Relaxed structures from a DFT study of Sn at the coincidence interface of Cu(001) with TiN(001)

They can include metastable forms and reference structures, such as a clean host or a free molecule. Learned potentials proposed many of the starting structures, and made any amorphous part.

A periodic cell (Cu104N36SnTi36), relaxed in r2SCAN with the first 31 atoms held:
177
Lattice="-7.5849 5.0566 0 -5.0566 -7.5849 0 3.7924 -2.5283 23.6599" pbc="T T T"
Ti -2.956 -7.203 19.231
Ti -5.434 -5.484 19.231
N -3.381 -5.057 19.236
Ti -1.305 -4.626 19.229
Ti -8.009 -3.838 19.235
Ti -3.754 -2.96 19.229
N -1.678 -2.529 19.236
Ti 0.374 -2.102 19.231
N 2.525 -1.682 19.234
Ti -2.104 -0.383 19.231
N -0.001 -0.001 19.191
Ti -4.635 1.309 19.235
N -2.529 1.681 19.234
N -0.866 -6.723 19.313
N 0.861 -4.191 19.315
N -5.921 -3.395 19.315
Ti -6.322 -1.265 19.269
N -4.193 -0.863 19.313
Cu -1.182 -6.408 21.412
Cu 1.172 -3.877 21.412
Cu -6.232 -3.709 21.412
Cu -3.877 -1.178 21.412
Cu -6.346 -6.317 21.674
Cu -3.788 -6.297 21.678
Cu -1.272 -1.289 21.678
Cu 1.286 -1.269 21.674
Cu -1.25 -8.886 21.751
Cu -3.756 -3.778 21.751
Cu -1.303 -3.808 21.751
Cu -3.809 1.3 21.751
Cu -6.322 -1.265 21.855
Cu -5.069 -6.327 1.529
Cu -10.119 -3.798 1.525
Cu -7.595 -3.789 1.521
Cu -5.052 -3.806 1.548
Cu -2.53 -3.796 1.54
Cu -10.103 -1.258 1.546
Cu -7.588 -1.277 1.538
Cu -5.062 -1.253 1.54
Cu -2.542 -1.274 1.547
Cu -7.595 1.271 1.547
Cu -5.054 1.261 1.522
Cu -2.528 1.267 1.524
Cu -7.577 3.797 1.528
Cu -6.335 -5.06 3.301
Cu -3.793 -5.071 3.325
Cu -11.375 -2.527 3.314
Cu -8.863 -2.541 3.323
Cu -6.33 -2.537 3.313
Cu -3.797 -2.531 3.321
Cu -1.263 -2.525 3.321
Cu -8.849 -0.005 3.333
Cu -6.324 0.006 3.314
Cu -3.789 0.011 3.319
Cu -1.269 -0.006 3.312
Cu -6.317 2.532 3.306
Cu -3.797 2.529 3.304
Cu -5.082 -6.322 5.08
Cu -10.12 -3.816 5.121
Cu -7.6 -3.821 5.098
Cu -5.078 -3.813 5.077
Cu -2.528 -3.794 5.09
Cu -10.129 -1.285 5.125
Cu -7.587 -1.273 5.083
Cu -5.063 -1.265 5.069
Cu -2.517 -1.255 5.096
Cu 0.016 -1.264 5.089
Cu -7.567 1.282 5.094
Cu -5.055 1.29 5.093
Cu -2.531 1.286 5.104
Cu -6.317 -2.562 6.838
Cu -3.811 -2.55 6.82
Cu -8.829 0.025 6.836
Cu -6.318 0.011 6.843
Cu -3.806 0.02 6.813
Cu -3.852 -7.63 6.881
Cu -3.867 -5.079 6.858
Cu -8.829 -2.567 6.852
Cu -1.208 -2.489 6.863
Cu -1.259 0.069 6.88
Cu -6.35 -5.057 6.957
Cu -6.302 2.511 6.976
Cu -3.774 2.499 6.984
Cu -2.545 -6.371 8.457
Cu -2.532 -3.775 8.481
Cu -2.55 -1.144 8.464
Cu -5.077 -1.402 8.578
Cu -7.557 -1.172 8.57
Cu -7.499 -3.695 8.689
Cu -5.023 1.036 8.679
Cu -5.135 -6.317 8.756
Cu -5.008 -3.855 8.814
Cu -0.066 -1.227 8.771
Cu -7.63 1.313 8.814
Cu -2.593 1.452 9.194
Sn -10.057 -4.037 9.266
Cu -3.321 -5.109 10.257
Cu -1.757 -2.436 10.253
Cu -6.324 -2.475 10.43
Cu -8.861 -1.915 10.396
Cu -3.789 -0.574 10.375
Cu -6.329 -0.06 10.424
Cu -3.893 -7.389 10.619
Cu -1.343 -0.098 10.638
Cu -5.661 -5.262 10.968
Cu -1.061 -4.603 11.026
Cu -4.005 -2.952 11.024
Cu 0.552 -2.336 11.003
Cu -7.971 -4.143 11.077
Cu -4.613 1.563 11.088
Ti -3.366 -5.106 12.947
N -2.963 -7.176 12.972
N -5.49 -5.469 12.999
N -1.254 -4.641 13.004
Ti -10.126 -4.139 13.011
N -8.015 -3.793 13.025
Ti -5.914 -3.348 13.026
N -3.801 -2.948 12.999
Ti -1.698 -2.489 12.956
N 0.434 -2.115 13.002
Ti -8.369 -1.679 12.984
N -6.321 -1.266 13.031
Ti -4.264 -0.852 12.98
N -2.088 -0.415 12.969
Ti -0.006 0.001 13.01
Ti -6.724 0.811 13.031
N -4.626 1.261 13.027
Ti -2.509 1.611 13.014
N -3.37 -5.059 15.019
N -1.688 -2.53 15.02
N 0 -0.002 15.036
N -2.526 1.681 15.041
N -5.059 3.372 15.039
Ti -2.94 -7.152 15.086
Ti -5.473 -5.471 15.076
Ti -1.275 -4.633 15.072
Ti -8.012 -3.799 15.08
N -5.899 -3.373 15.066
Ti -3.785 -2.957 15.071
Ti 0.417 -2.114 15.075
N -8.426 -1.685 15.055
Ti -6.32 -1.266 15.126
N -4.215 -0.848 15.053
Ti -2.119 -0.434 15.088
N -6.742 0.841 15.067
Ti -4.63 1.267 15.081
Ti -2.533 -9.262 17.162
N -2.947 -7.165 17.194
Ti -0.837 -6.741 17.191
N -5.474 -5.477 17.189
Ti -3.365 -5.068 17.163
N -1.264 -4.634 17.191
Ti 0.842 -4.222 17.188
N -8.004 -3.792 17.2
Ti -5.9 -3.364 17.188
N -3.794 -2.953 17.191
Ti -1.694 -2.52 17.162
N 0.416 -2.111 17.188
N -6.321 -1.265 17.24
Ti -4.221 -0.847 17.191
N -2.111 -0.423 17.195
Ti -0.001 -0.002 17.157
N -4.639 1.263 17.2
Ti -2.525 1.675 17.16
Cu -2.515 -7.561 23.386
Cu 0.002 -7.611 23.423
Cu -2.507 -5.087 23.429
Cu -0.029 -5.062 23.425
Cu -7.551 -5.034 23.424
Cu -5.083 -5.042 23.387
Cu 2.49 -2.553 23.422
Cu -5.032 -2.526 23.423
Cu -2.554 -2.499 23.429
Cu 0.02 -2.545 23.389
Cu -5.062 0.023 23.424
Cu -2.548 -0.026 23.387
Cu -0.003 -0.001 23.41

A periodic cell (Cu104N36SnTi36), relaxed in r2SCAN with the first 31 atoms held:
177
Lattice="-7.5849 5.0566 0 -5.0566 -7.5849 0 3.7924 -2.5283 23.6599" pbc="T T T"
Ti -2.956 -7.203 19.231
Ti -5.434 -5.484 19.231
N -3.381 -5.057 19.236
Ti -1.305 -4.626 19.229
Ti -8.009 -3.838 19.235
Ti -3.754 -2.96 19.229
N -1.678 -2.529 19.236
Ti 0.374 -2.102 19.231
N 2.525 -1.682 19.234
Ti -2.104 -0.383 19.231
N -0.001 -0.001 19.191
Ti -4.635 1.309 19.235
N -2.529 1.681 19.234
N -0.866 -6.723 19.313
N 0.861 -4.191 19.315
N -5.921 -3.395 19.315
Ti -6.322 -1.265 19.269
N -4.193 -0.863 19.313
Cu -1.182 -6.408 21.412
Cu 1.172 -3.877 21.412
Cu -6.232 -3.709 21.412
Cu -3.877 -1.178 21.412
Cu -6.346 -6.317 21.674
Cu -3.788 -6.297 21.678
Cu -1.272 -1.289 21.678
Cu 1.286 -1.269 21.674
Cu -1.25 -8.886 21.751
Cu -3.756 -3.778 21.751
Cu -1.303 -3.808 21.751
Cu -3.809 1.3 21.751
Cu -6.322 -1.265 21.855
Cu -5.01 -6.36 1.537
Cu -10.056 -3.834 1.524
Cu -7.531 -3.826 1.531
Cu -4.991 -3.838 1.548
Cu -2.473 -3.827 1.543
Cu -10.044 -1.291 1.543
Cu -7.526 -1.315 1.53
Cu -4.999 -1.291 1.539
Cu -7.534 1.239 1.548
Cu -4.994 1.224 1.523
Cu -2.469 1.235 1.534
Cu -7.518 3.761 1.528
Cu -2.483 -1.309 1.551
Cu -8.769 -5.107 3.319
Cu -6.24 -5.104 3.318
Cu -3.702 -5.113 3.328
Cu -11.283 -2.585 3.305
Cu -8.765 -2.587 3.316
Cu -6.232 -2.58 3.32
Cu -3.709 -2.585 3.338
Cu -1.172 -2.582 3.33
Cu -8.756 -0.052 3.324
Cu -6.242 -0.05 3.308
Cu -1.176 -0.064 3.315
Cu -3.708 -0.043 3.316
Cu -6.232 2.473 3.308
Cu -4.932 -6.41 5.075
Cu -10.018 -3.868 5.109
Cu -4.952 -3.866 5.101
Cu -2.401 -3.876 5.119
Cu -7.487 -3.85 5.1
Cu -9.997 -1.353 5.091
Cu -7.465 -1.327 5.097
Cu -4.957 -1.309 5.095
Cu -2.413 -1.326 5.09
Cu 0.145 -1.337 5.102
Cu -7.447 1.191 5.116
Cu -4.965 1.197 5.094
Cu -2.408 1.196 5.081
Cu -6.173 -5.165 6.841
Cu -3.698 -2.589 6.838
Cu -1.096 -2.587 6.831
Cu -3.682 2.43 6.835
Cu -3.643 -5.218 6.855
Cu -8.771 -2.603 6.884
Cu -6.205 -2.58 6.868
Cu -8.654 -0.122 6.889
Cu -3.646 -0.064 6.85
Cu -1.081 -0.069 6.864
Cu -3.636 -7.707 6.961
Cu -6.14 -0.079 6.971
Cu -6.15 2.439 6.978
Cu -2.36 -3.877 8.444
Cu -7.551 -3.915 8.467
Cu -4.907 -3.929 8.528
Cu -2.43 -1.326 8.53
Cu -7.402 -1.431 8.737
Cu 0.096 -1.347 8.68
Cu -4.623 1.17 8.714
Cu -2.185 1.161 8.692
Cu -4.797 -6.432 8.8
Cu -2.319 -6.435 8.752
Cu -4.91 -1.439 8.828
Cu -10.097 -3.969 9.122
Sn -7.152 1.125 9.254
Cu -3.504 -4.839 10.241
Cu -6.255 -3.233 10.302
Cu -1.637 -2.644 10.333
Cu -3.456 -0.234 10.428
Cu -8.109 -5.085 10.46
Cu -8.568 -2.61 10.472
Cu -1.035 -0.222 10.458
Cu -3.375 -7.195 10.929
Cu -1.226 -5.159 10.895
Cu -5.67 -5.495 11.018
Cu -4.007 -2.594 10.975
Cu -6.252 -0.952 11.009
Cu 0.646 -1.938 11.065
Cu -5.089 1.391 11.102
Ti -3.396 -5.036 12.949
N -1.303 -4.627 12.941
N -3.015 -7.144 12.977
N -5.534 -5.451 13
Ti -10.084 -4.151 13.005
N -8.062 -3.761 13.016
Ti -5.979 -3.343 12.975
N -3.849 -2.908 12.978
Ti -1.763 -2.442 12.954
N 0.365 -2.09 13.017
Ti -8.45 -1.695 13.022
N -6.37 -1.222 13.017
Ti -4.261 -0.789 13.031
N -2.162 -0.387 13.015
Ti -0.079 0.026 13.011
Ti -6.859 0.87 13.037
N -4.695 1.3 13.031
Ti -2.581 1.676 12.993
N -3.407 -5.036 15.014
N -5.932 -3.351 15.047
N -1.73 -2.51 15.022
N -0.037 0.022 15.036
N -2.563 1.707 15.043
N -5.092 3.395 15.039
Ti -2.986 -7.143 15.071
Ti -5.508 -5.443 15.069
Ti -1.317 -4.611 15.078
Ti -8.028 -3.779 15.102
Ti -3.832 -2.935 15.071
Ti 0.378 -2.089 15.07
N -8.463 -1.666 15.063
Ti -6.357 -1.249 15.104
N -4.256 -0.82 15.067
Ti -2.15 -0.403 15.103
N -6.786 0.862 15.066
Ti -4.682 1.3 15.084
Ti -2.541 -9.258 17.162
N -2.966 -7.155 17.187
Ti -0.855 -6.731 17.186
N -5.488 -5.467 17.186
Ti -3.377 -5.049 17.158
N -1.282 -4.626 17.191
Ti 0.816 -4.211 17.188
N -8.019 -3.782 17.211
Ti -5.92 -3.359 17.192
N -3.814 -2.942 17.191
Ti -1.71 -2.516 17.162
N 0.402 -2.098 17.188
N -6.337 -1.256 17.227
Ti -4.234 -0.836 17.188
N -2.126 -0.411 17.203
Ti -0.019 0.008 17.159
N -4.658 1.271 17.203
Ti -2.54 1.692 17.163
Cu -2.487 -7.578 23.39
Cu 0.033 -7.633 23.423
Cu -5.052 -5.063 23.39
Cu -2.475 -5.111 23.423
Cu 0.002 -5.073 23.426
Cu -7.524 -5.049 23.422
Cu 0.052 -2.562 23.384
Cu 2.519 -2.567 23.429
Cu -5.004 -2.537 23.423
Cu -2.52 -2.52 23.434
Cu -5.03 0.002 23.426
Cu -2.518 -0.041 23.386
Cu 0.03 -0.019 23.415

A periodic cell (Cu104N36SnTi36), relaxed in r2SCAN with the first 31 atoms held:
177
Lattice="-7.5849 5.0566 0 -5.0566 -7.5849 0 3.7924 -2.5283 23.6599" pbc="T T T"
Ti -2.956 -7.203 19.231
Ti -5.434 -5.484 19.231
N -3.381 -5.057 19.236
Ti -1.305 -4.626 19.229
Ti -8.009 -3.838 19.235
Ti -3.754 -2.96 19.229
N -1.678 -2.529 19.236
Ti 0.374 -2.102 19.231
N 2.525 -1.682 19.234
Ti -2.104 -0.383 19.231
N -0.001 -0.001 19.191
Ti -4.635 1.309 19.235
N -2.529 1.681 19.234
N -0.866 -6.723 19.313
N 0.861 -4.191 19.315
N -5.921 -3.395 19.315
Ti -6.322 -1.265 19.269
N -4.193 -0.863 19.313
Cu -1.182 -6.408 21.412
Cu 1.172 -3.877 21.412
Cu -6.232 -3.709 21.412
Cu -3.877 -1.178 21.412
Cu -6.346 -6.317 21.674
Cu -3.788 -6.297 21.678
Cu -1.272 -1.289 21.678
Cu 1.286 -1.269 21.674
Cu -1.25 -8.886 21.751
Cu -3.756 -3.778 21.751
Cu -1.303 -3.808 21.751
Cu -3.809 1.3 21.751
Cu -6.322 -1.265 21.855
Cu -5.123 -6.364 1.537
Cu -10.174 -3.836 1.524
Cu -7.643 -3.823 1.52
Cu -5.105 -3.84 1.55
Cu -2.586 -3.829 1.536
Cu -10.157 -1.294 1.542
Cu -7.636 -1.313 1.531
Cu -5.113 -1.29 1.534
Cu -2.598 -1.31 1.544
Cu -7.644 1.24 1.543
Cu -5.107 1.222 1.521
Cu -2.581 1.23 1.529
Cu -7.63 3.76 1.537
Cu -6.409 -5.101 3.31
Cu -3.864 -5.123 3.318
Cu -11.449 -2.583 3.323
Cu -8.933 -2.585 3.305
Cu -6.402 -2.574 3.319
Cu -3.882 -2.581 3.331
Cu -1.349 -2.584 3.317
Cu -8.917 -0.058 3.314
Cu -6.404 -0.055 3.317
Cu -3.879 -0.054 3.321
Cu -1.352 -0.063 3.314
Cu -6.394 2.47 3.315
Cu -3.877 2.476 3.294
Cu -5.173 -6.386 5.067
Cu -10.195 -3.872 5.106
Cu -7.721 -3.859 5.076
Cu -5.157 -3.864 5.079
Cu -2.614 -3.886 5.09
Cu -0.102 -1.358 5.081
Cu -10.19 -1.344 5.109
Cu -7.71 -1.34 5.115
Cu -5.181 -1.319 5.125
Cu -2.644 -1.344 5.099
Cu -7.689 1.186 5.095
Cu -5.151 1.213 5.086
Cu -2.651 1.206 5.077
Cu -3.937 -7.682 6.785
Cu -6.48 -5.13 6.819
Cu -6.493 -2.664 6.833
Cu -3.901 -2.636 6.849
Cu -1.428 -0.077 6.824
Cu -3.904 -5.142 6.851
Cu -1.359 -2.668 6.865
Cu -6.498 -0.025 6.861
Cu -3.937 -0.028 6.876
Cu -6.369 2.445 6.894
Cu -8.997 -2.673 6.982
Cu -8.983 -0.128 6.976
Cu -3.898 2.449 6.971
Cu -5.32 -1.381 8.434
Cu -5.353 -6.357 8.518
Cu -0.049 -1.356 8.488
Cu -2.669 -1.34 8.521
Cu -2.923 -6.581 8.631
Cu -5.087 -3.899 8.638
Cu -7.575 -4.034 8.737
Cu -5.2 1.186 8.707
Cu -2.624 -3.873 8.752
Cu -7.701 1.235 8.769
Cu -2.751 1.107 8.92
Cu -10.113 -3.955 9.212
Sn -8.068 -1.504 9.297
Cu -3.896 -5.261 10.331
Cu -1.408 -2.284 10.253
Cu -4.15 -0.712 10.281
Cu -4.731 -7.639 10.364
Cu -5.997 -2.626 10.437
Cu -6.407 0.056 10.497
Cu -6.296 -5.287 10.572
Cu -6.682 2.598 10.826
Cu -1.397 -4.63 10.984
Cu -3.626 -2.974 11.012
Cu -2.02 -0.062 11.038
Cu -4.353 1.589 10.998
Cu -2.509 -7.16 11.068
Cu -8.17 -3.761 11.082
N 0.485 -2.097 12.946
Ti -4.234 -0.813 12.947
Ti -5.019 -7.525 12.959
N -2.898 -7.142 13.009
Ti -7.526 -5.849 13.037
N -5.441 -5.438 13.006
Ti -3.354 -5.044 12.998
N -1.213 -4.614 12.994
Ti -10.1 -4.188 13.025
N -7.963 -3.755 13.041
Ti -5.85 -3.376 12.996
N -3.75 -2.926 13.001
Ti -1.614 -2.492 12.965
Ti -8.298 -1.635 13.028
N -6.285 -1.235 13.013
N -2.057 -0.385 13.001
Ti -6.695 0.866 13.018
N -4.572 1.304 13.014
N -5.027 -7.567 15.019
N -3.336 -5.036 15.036
N -10.085 -4.194 15.047
N -1.654 -2.506 15.019
N -4.183 -0.824 15.041
Ti -2.915 -7.143 15.074
N -7.552 -5.877 15.054
Ti -5.438 -5.457 15.099
Ti -1.238 -4.614 15.083
Ti -7.977 -3.762 15.094
N -5.865 -3.349 15.061
Ti -3.757 -2.916 15.072
Ti 0.446 -2.082 15.077
N -8.39 -1.662 15.062
Ti -6.274 -1.245 15.116
Ti -2.085 -0.407 15.065
N -6.71 0.863 15.062
Ti -4.602 1.276 15.086
Ti -2.527 -9.264 17.16
Ti -5.046 -7.575 17.161
N -2.933 -7.156 17.19
Ti -0.817 -6.727 17.191
Ti -7.565 -5.894 17.162
N -5.462 -5.469 17.2
Ti -3.358 -5.053 17.159
N -1.251 -4.625 17.195
Ti 0.857 -4.209 17.185
N -7.991 -3.781 17.206
Ti -5.881 -3.359 17.192
N -3.777 -2.938 17.192
Ti -1.671 -2.514 17.16
N 0.428 -2.099 17.188
N -6.305 -1.256 17.236
Ti -4.213 -0.836 17.196
N -2.098 -0.413 17.185
N -4.624 1.27 17.201
Cu -2.541 -7.582 23.392
Cu -0.025 -7.628 23.42
Cu -7.584 -5.055 23.433
Cu -5.109 -5.059 23.382
Cu -2.533 -5.105 23.428
Cu -0.059 -5.085 23.421
Cu -0.002 -2.56 23.387
Cu 2.464 -2.574 23.42
Cu -5.062 -2.547 23.425
Cu -2.579 -2.514 23.426
Cu -5.086 0.011 23.425
Cu -2.573 -0.044 23.383
Cu -0.028 -0.018 23.412

A periodic cell (Cu104N36SnTi36), relaxed in r2SCAN with the first 31 atoms held:
177
Lattice="-7.5849 5.0566 0 -5.0566 -7.5849 0 3.7924 -2.5283 23.6599" pbc="T T T"
Ti -2.956 -7.203 19.231
Ti -5.434 -5.484 19.231
N -3.381 -5.057 19.236
Ti -1.305 -4.626 19.229
Ti -8.009 -3.838 19.235
Ti -3.754 -2.96 19.229
N -1.678 -2.529 19.236
Ti 0.374 -2.102 19.231
N 2.525 -1.682 19.234
Ti -2.104 -0.383 19.231
N -0.001 -0.001 19.191
Ti -4.635 1.309 19.235
N -2.529 1.681 19.234
N -0.866 -6.723 19.313
N 0.861 -4.191 19.315
N -5.921 -3.395 19.315
Ti -6.322 -1.265 19.269
N -4.193 -0.863 19.313
Cu -1.182 -6.408 21.412
Cu 1.172 -3.877 21.412
Cu -6.232 -3.709 21.412
Cu -3.877 -1.178 21.412
Cu -6.346 -6.317 21.674
Cu -3.788 -6.297 21.678
Cu -1.272 -1.289 21.678
Cu 1.286 -1.269 21.674
Cu -1.25 -8.886 21.751
Cu -3.756 -3.778 21.751
Cu -1.303 -3.808 21.751
Cu -3.809 1.3 21.751
Cu -6.322 -1.265 21.855
Cu -5.072 -6.31 1.526
Cu -10.123 -3.781 1.522
Cu -7.597 -3.767 1.518
Cu -5.054 -3.782 1.546
Cu -2.534 -3.775 1.533
Cu -7.586 -1.258 1.539
Cu -2.55 -1.253 1.54
Cu -10.105 -1.24 1.542
Cu -5.066 -1.232 1.539
Cu -7.597 1.29 1.545
Cu -5.058 1.273 1.519
Cu -2.533 1.287 1.519
Cu -7.582 3.817 1.526
Cu -8.859 -5.032 3.29
Cu -6.336 -5.03 3.293
Cu -3.796 -5.039 3.309
Cu -11.383 -2.502 3.311
Cu -8.866 -2.512 3.313
Cu -6.327 -2.504 3.319
Cu -3.801 -2.496 3.324
Cu -1.275 -2.491 3.309
Cu -8.851 0.025 3.325
Cu -6.329 0.033 3.325
Cu -3.792 0.035 3.321
Cu -1.279 0.023 3.307
Cu -6.325 2.554 3.298
Cu -5.09 -6.277 5.068
Cu -10.122 -3.785 5.101
Cu -7.611 -3.795 5.067
Cu -5.061 -3.783 5.075
Cu -2.536 -3.758 5.078
Cu -10.134 -1.241 5.099
Cu -7.606 -1.235 5.087
Cu -5.055 -1.223 5.09
Cu -2.518 -1.218 5.116
Cu -0.002 -1.235 5.081
Cu -7.598 1.332 5.09
Cu -5.053 1.337 5.081
Cu -2.541 1.323 5.101
Cu -3.831 -7.559 6.814
Cu -8.851 -2.569 6.839
Cu -6.329 -2.548 6.776
Cu -3.771 -2.527 6.849
Cu -8.896 0.059 6.844
Cu -6.342 0.113 6.792
Cu -3.81 0.096 6.833
Cu -6.369 -4.997 6.923
Cu -3.848 -5.044 6.886
Cu -1.235 -2.462 6.902
Cu -1.274 0.121 6.878
Cu -8.845 -5.025 7.03
Cu -6.273 2.582 6.964
Cu -5.144 -1.307 8.421
Cu -7.554 -1.143 8.433
Cu -2.535 -6.498 8.523
Cu -2.586 -1.059 8.526
Cu -2.537 -3.793 8.61
Cu -5.202 -6.15 8.744
Cu -7.49 -3.628 8.699
Cu -5.09 1.152 8.699
Cu -4.985 -3.757 8.788
Cu -7.651 1.327 8.771
Sn 0.176 -1.034 9
Cu -2.682 1.548 9.201
Cu -9.827 -4.067 9.31
Cu -3.443 -5.263 10.255
Cu -1.678 -2.335 10.286
Cu -8.596 -1.861 10.337
Cu -6.183 -2.436 10.43
Cu -4.067 -0.741 10.359
Cu -6.448 -0.024 10.389
Cu -1.855 0.02 10.93
Cu -3.23 -7.563 10.972
Cu -5.761 -5.204 10.96
Cu -1.197 -4.563 11.015
Cu -3.875 -3.066 11.042
Cu 0.72 -2.521 11.02
Cu -8.016 -4.084 11.065
Cu -4.524 1.512 11.059
N -2.973 -7.199 12.951
N -5.479 -5.478 12.986
Ti -3.378 -5.097 12.966
N -1.259 -4.661 13.004
N -8.013 -3.811 13.029
Ti -5.908 -3.344 13.026
N -3.792 -2.962 13.015
Ti -1.677 -2.522 12.967
N 0.427 -2.132 12.994
Ti -8.377 -1.697 12.974
N -6.318 -1.281 13.035
Ti -4.253 -0.858 12.982
N -2.076 -0.422 12.951
Ti -0.007 -0.016 13.019
Ti -6.723 0.77 13.03
N -4.616 1.247 13.032
Ti -2.513 1.661 13.034
Ti -5.052 3.36 13.029
N -3.369 -5.072 15.023
N -1.684 -2.54 15.025
N 0.001 -0.011 15.023
N -5.059 3.358 15.049
Ti -2.941 -7.173 15.074
Ti -5.47 -5.47 15.078
Ti -1.275 -4.65 15.077
Ti -8.007 -3.802 15.093
N -5.897 -3.378 15.068
Ti -3.78 -2.961 15.08
Ti 0.419 -2.139 15.079
N -8.428 -1.697 15.051
Ti -6.319 -1.278 15.128
N -4.21 -0.856 15.054
Ti -2.112 -0.439 15.077
N -6.74 0.824 15.069
Ti -4.629 1.252 15.094
N -2.521 1.674 15.053
N -2.948 -7.17 17.186
Ti -0.838 -6.745 17.195
N -5.473 -5.482 17.19
Ti -3.366 -5.07 17.162
N -1.265 -4.642 17.192
Ti 0.84 -4.226 17.189
N -8.004 -3.794 17.203
Ti -5.898 -3.369 17.191
N -3.792 -2.955 17.194
Ti -1.69 -2.528 17.163
N 0.417 -2.115 17.189
Ti 2.523 -1.686 17.162
N -6.321 -1.269 17.242
Ti -4.218 -0.851 17.194
N -2.109 -0.426 17.188
Ti 0 -0.007 17.154
N -4.637 1.256 17.205
Ti -2.521 1.675 17.161
Cu -5.061 -7.576 23.409
Cu -2.514 -7.551 23.385
Cu -0.002 -7.602 23.422
Cu -2.509 -5.077 23.429
Cu -0.031 -5.052 23.422
Cu -7.552 -5.025 23.422
Cu -5.085 -5.032 23.385
Cu -5.032 -2.517 23.423
Cu -2.556 -2.49 23.425
Cu 0.019 -2.536 23.385
Cu 2.489 -2.543 23.422
Cu -5.065 0.034 23.421
Cu -2.549 -0.018 23.388
